DFT results

When FeCr₂Se₄(100) (C2/m) (top layer a half layer of Fe, then Se) is calculated with r²SCAN, the atom-projected moment m of the Fe atoms closest to the surface is 3.15 Bohr magnetons and the atom-projected moment m of the Cr atoms closest to the surface is 2.80 Bohr magnetons.
We ran r²SCAN on Hf₃TiSb₂(001) (Immm) (top layer Hf, then Sb) and found that its atom-projected moment m of the Ti atoms closest to the surface is 0.76 Bohr magnetons.
We ran r2SCAN+U on CaMnF₆(01-12) (R-3) (top layer F, then 2 F) and found that its atom-projected moment m of the Mn atoms closest to the surface is 2.43 Bohr magnetons.
We ran r²SCAN on La₅Cu₅O₁₃(110) (P4/m) (top layer a half layer of LaCuO, then O) and found that its atom-projected moment m of the Cu atoms closest to the surface is 0.20 Bohr magnetons.
When CaMnBi₂(100) (P4/nmm) (top layer CaMnBi₂, then CaMnBi₂) is calculated with r2SCAN+rVV10, the atom-projected moment m of the Mn atoms closest to the surface is 4.21 Bohr magnetons.
When the (001) surface plane of florenskyite (TiFeP) (top layer Ti, then P) is calculated with r²SCAN, the atom-projected moment m of the Fe atoms closest to the surface is 2.58 Bohr magnetons.
When the (100) surface of CuMnO2 (C2/m) (ending in O over CuMn) is calculated with r2SCAN+U, the atom-projected moment m of the Mn atoms closest to the surface is 3.30 Bohr magnetons.
We ran r²SCAN on the (101) surface of ZrCr2 (I41/amd) (ending in half a plane of Cr over Zr) and found that its atom-projected moment m of the Cr atoms closest to the surface is 3.52 Bohr magnetons.
We ran r²SCAN on the (01-1) surface of WMoO4 (P-1) (ending in 2 O over WMo) and found that its atom-projected moment m of the Mo atoms closest to the surface is 0.44 Bohr magnetons.
We ran r²SCAN on UIrGa₅(112) (P4/mmm) (top layer 2 Ga, then UIrGa) and found that its atom-projected moment m of the U atoms closest to the surface is 2.34 Bohr magnetons.
We ran r²SCAN on PdAu₂F₈(010) (P2₁/c) (top layer F, then Au) and found that its atom-projected moment m of the Pd atoms closest to the surface is 1.39 Bohr magnetons.
When Cu₃MgFe₂O₈(10-11) (R-3m) (top layer a half layer of Cu, then Fe) is calculated with r²SCAN, the atom-projected moment m of the Cu atoms closest to the surface is 0.40 Bohr magnetons and the atom-projected moment m of the Fe atoms closest to the surface is 3.25 Bohr magnetons.